Computed values

Crystal & Space group & Case & Theory & Remark & Result \\
\hline
cobalt silicide CoSi$_2$ & Fm$\bar{3}$m & freestanding [100]-oriented nanowire, 0.85 nm in diameter,, wire stoichiometry Co$_8$Si$_{16}$, 24 atoms in the 1D unit cell & PBEsol on rescaled r²SCAN geometries & functionals differ widely on its moments & highest atom-resolved magnetic moment 0.00 μ_B \\
Rh & Fm$\bar{3}$m & freestanding 1.76-nm-thick (111)-oriented thin film, slab of 8 atomic layers, ordered N adlayer (8 atoms/nm²) on the top surface & r2SCAN & magnetic here, unlike the bulk, perhaps spuriously; functionals differ widely on its moments; the adsorbed layer is unstable against desorbing as molecules & highest atom-resolved magnetic moment 0.32 μ_B; minimum local magnetic moment (negative if antiparallel to the largest) -0.05 μ_B; sum of local magnetic moments per 17-atom cell 0.73 μ_B \\
tungsten carbide WC & P$\bar{6}$m2 & freestanding 0.51-nm-thick (10$\bar{1}$0)-oriented thin film, C-terminated upper face, dissimilar lower face, 4 atomic layers & PBEsol on rescaled r²SCAN geometries & functionals differ widely on its moments & highest atom-resolved magnetic moment 0.06 μ_B; minimum local magnetic moment (negative if antiparallel to the largest) 0.00 μ_B; sum of local magnetic moments per 4-atom cell 0.09 μ_B \\
Mo-Al compound Mo$_3$Al & Pm$\bar{3}$n & freestanding 0.19-nm-thick (100)-oriented thin film, 1 atomic layer, both faces Al/Mo-terminated & r2SCAN & magnetic here, unlike the bulk, perhaps spuriously; functionals differ widely on its moments & highest atom-resolved magnetic moment 1.69 μ_B; minimum local magnetic moment (negative if antiparallel to the largest) -1.69 μ_B; sum of local magnetic moments per 3-atom cell 0.00 μ_B \\
Ru & P6$_3$/mmc & freestanding 0.68-nm-thick (11$\bar{2}$0)-oriented thin film, 5 ML thick & RPBE on rescaled r²SCAN geometries & functionals differ widely on its moments & highest atom-resolved magnetic moment 0.32 μ_B; minimum local magnetic moment (negative if antiparallel to the largest) 0.01 μ_B; sum of local magnetic moments per 10-atom cell 1.38 μ_B \\
Mo & Im$\bar{3}$m & freestanding 0.16-nm-thick (100)-oriented thin film, 1-atom-thick layer & PBEsol on rescaled r²SCAN geometries & the relaxation wasn't fully converged & highest atom-resolved magnetic moment 2.76 μ_B; sum of local magnetic moments per 1-atom cell 2.76 μ_B \\
Ru-Al compound RuAl & Pm$\bar{3}$m & freestanding 1.48-nm-thick (110)-oriented thin film, 7 ML thick & PBEsol on rescaled r²SCAN geometries & functionals differ widely on its moments & highest atom-resolved magnetic moment 0.00 μ_B \\
Si & Fd$\bar{3}$m & cleavage along a (111) plane decorated with F interstitials, fluorine sheet concentration 1.95/nm², equivalent to 1 in every 4 primitive planar cells, neutral supercell, split at an interlayer distance of 2.36 Å & r2SCAN & - & largest magnetic moment on any atom after rigid separation by 0.65 Å 0.16 μ_B; largest magnetic moment on any atom after rigid separation by 0.9 Å 0.19 μ_B; largest magnetic moment on any atom after rigid separation by 1.4 Å 0.18 μ_B; largest magnetic moment on any atom after rigid separation by 2.2 Å 0.24 μ_B; max. atomic magnetic moment (rigid cleavage, fully separated) 0.26 μ_B \\
MgO & Fm-3m & cleavage on the (211) plane, cut between atomic planes 0.86 Å apart, with Mg and O outermost on both sides & r2SCAN & - & largest magnetic moment on any atom after rigid separation by 2.6 Å 0.28 μ_B; largest magnetic moment on any atom after rigid separation by 3.6 Å 0.42 μ_B; max. atomic magnetic moment (rigid cleavage, fully separated) 0.43 μ_B \\
Ta & Im-3m & free-standing 0.75 nm diameter [111] nanowire, 7 atoms per repeat & PBEsol on rescaled r²SCAN geometries & functionals differ widely on its moments & highest atom-resolved magnetic moment 0.00 μ_B \\
Co & P6$_3$/mmc & cleavage along a (0001) plane decorated with H interstitials, hydrogen sheet concentration 9.56/nm², equivalent to 1 in every 2 primitive planar cells, neutral supercell, split at an interlayer distance of 1.98 Å & PBEsol & - & largest magnetic moment on any atom after rigid separation by 0.25 Å 1.66 μ_B; largest magnetic moment on any atom after rigid separation by 0.45 Å 1.70 μ_B; largest magnetic moment on any atom after rigid separation by 0.5 Å 1.71 μ_B; largest magnetic moment on any atom after rigid separation by 0.65 Å 1.73 μ_B; largest magnetic moment on any atom after rigid separation by 0.9 Å 1.74 μ_B; largest magnetic moment on any atom after rigid separation by 1.4 Å 1.76 μ_B \\
tungsten silicide WSi$_2$ & I4/mmm & freestanding [110]-oriented nanowire, 0.48 nm in diameter,, wire stoichiometry W$_2$Si$_4$, 6 atoms in the 1D unit cell & r2SCAN & partly reconstructed from the ideal cut; magnetic here, unlike the bulk, perhaps spuriously; another spin state competes & highest atom-resolved magnetic moment 0.07 μ_B; minimum local magnetic moment (negative if antiparallel to the largest) -0.02 μ_B; sum of local magnetic moments per 6-atom cell 0.06 μ_B \\
NbP & I41md & free-standing 1.17 nm thick (100) film, 7 atomic layers & PBEsol on rescaled r²SCAN geometries & functionals differ widely on its moments & highest atom-resolved magnetic moment 0.00 μ_B \\
Al & Fm$\bar{3}$m & brittle cleavage along a (111) sheet of Cr solutes occupying Al lattice sites, chromium sheet concentration 3.63/nm², equivalent to 1 in every 4 primitive planar cells, neutral supercell, split at an interlayer distance of 2.30 Å & r2SCAN & - & largest magnetic moment on any atom after rigid separation by 0.25 Å 2.97 μ_B; largest magnetic moment on any atom after rigid separation by 0.45 Å 3.02 μ_B; largest magnetic moment on any atom after rigid separation by 0.5 Å 3.04 μ_B; largest magnetic moment on any atom after rigid separation by 0.65 Å 3.06 μ_B; largest magnetic moment on any atom after rigid separation by 0.9 Å 3.10 μ_B; largest magnetic moment on any atom after rigid separation by 1.4 Å 3.14 μ_B \\
Pt-Al compound PtAl & P2$_1$3 & freestanding [110]-oriented nanowire, 1.5 nm in diameter,, wire stoichiometry Al$_{42}$Pt$_{42}$, 84 atoms in the 1D unit cell & RPBE on rescaled r²SCAN geometries & functionals differ widely on its moments & highest atom-resolved magnetic moment 0.08 μ_B; minimum local magnetic moment (negative if antiparallel to the largest) 0.00 μ_B; sum of local magnetic moments per 84-atom cell 0.15 μ_B \\
Al-Sc compound Al$_3$Sc & Pm$\bar{3}$m & freestanding [111]-oriented nanowire, 0.61 nm in diameter,, wire stoichiometry Al$_9$Sc$_3$, 12 atoms in the 1D unit cell & RPBE on rescaled r²SCAN geometries & functionals differ widely on its moments & highest atom-resolved magnetic moment 0.16 μ_B; minimum local magnetic moment (negative if antiparallel to the largest) 0.00 μ_B; sum of local magnetic moments per 12-atom cell 0.56 μ_B \\